Q: What does r²SCAN give for a rhodium-on-indium substitution in AlInP2 in No. 115?
A: The rhodium Bader net charge at a total defect charge of +2 is 0.04 e and the rhodium Bader net charge at a total defect charge of +1 is 0.06 e.